First-principles data

Within vdW-DF3-opt2, orthorhombic silicon carbide (SiC) (I2_12_12_1) (biaxial ε∥ = +1%, (001) plane) is found to have a strain energy per atom of 1.955 meV/atom and a mean in-plane normal stress in the tension-positive convention of 2.942 GPa.